{"compound": "La2GdSi2", "space_group": "P4/mbm", "system": "(221) facet", "method": "r2SCAN meta-GGA", "E_surf [J/m2]": 1.12}